First-principles data

[DFT-r2SCAN] Sc₂(SeO₃)₃·3H₂O [R3c, rhombohedral]: highest longitudinal piezoelectric constant e = 0.71 C m⁻², maximum longitudinal piezoelectric coefficient d_33* = 14.0 pC/N, largest shear piezoelectric strain coefficient = 14.2 pC/N, absolute value of the hydrostatic piezoelectric charge coefficient = 11.6 pC/N, maximum g_33 over all directions = 177 mV m/N, maximum thickness-mode electromechanical coupling coefficient k_t² = 11.6 %
[DFT-r2SCAN] Yb₄Mg₄Fe₃H₂₂ [P-43m, cubic]: formation energy per atom = -0.48 eV per atom
[DFT-r2SCAN] trisilver arsenate (Ag₃AsO₄) [C2/c, monoclinic]: upper limit of the phonon spectrum = 810 cm-1, highest LO phonon frequency at Γ = 810 cm-1, centroid of the phonon DOS = 285 cm-1, Debye temperature from the mean phonon frequency = 547 K, maximum phonon gap width Δω_max = 266 cm-1, zero-point energy (ZPE) = 53.1 meV per atom
[r2SCAN + SOC] Cu₂ZrSeS₂ [C2/m, monoclinic], holes (remark: The undoped crystal's own electrons and holes change the coefficient by 10 μV/K or more up to 10¹⁸ per cm³ at 600 K and up to 10¹⁹ at 900 K, and the second set's often at heavier doping and lower temperature too. Those values hang on the gap, and on giving electrons and holes the same relaxation time. r2SCAN usually makes a gap too narrow. HSE06 gives these bands a gap of 1.23 eV): 300 K Seebeck coefficient when doped to 1e+18 carriers per cubic centimeter = 460 μV/K, 300 K Seebeck coefficient when doped to 1e+19 carriers per cubic centimeter = 267 μV/K, 300 K Seebeck coefficient when doped to 1e+20 carriers per cubic centimeter = 115 μV/K, 300 K Seebeck coefficient when doped to 1e+21 carriers per cubic centimeter = 60 μV/K
[DFT-r2SCAN] V₂CAs [P6₃/mmc, hexagonal]: rms displacement of V along c at 298 K = 0.055 Å, root-mean-square displacement of vanadium perpendicular to the c axis at 298 K = 0.060 Å, rms displacement of C along c at 298 K = 0.065 Å, root-mean-square displacement of carbon perpendicular to the c axis at 298 K = 0.061 Å, rms displacement of As along c at 298 K = 0.054 Å, root-mean-square displacement of arsenic perpendicular to the c axis at 298 K = 0.060 Å
[DFT-HSE06] SrInTaO₅ [C2/c, monoclinic]: high-frequency dielectric constant = 3.73, refractive index = 1.93, birefringence = 0.051, reflectivity below the band gap = 0.101, α_el = 13.6 Å³ per formula unit
[HSE06 + SOC] Al2WO6 [P-31m], holes: maximum power factor per unit relaxation time (PF/τ) at 300 K = 12 ×10¹⁰ W/(m K² s), maximum power factor per unit relaxation time (PF/τ) at 600 K = 39 ×10¹⁰ W/(m K² s), maximum power factor per unit relaxation time (PF/τ) at 900 K = 66 ×10¹⁰ W/(m K² s)
[r2SCAN + SOC] ordered ZnSe₀.₈S₀.₂ [P3m1, trigonal]: thermopower S (undoped, a direction, 900 K) = -675 μV/K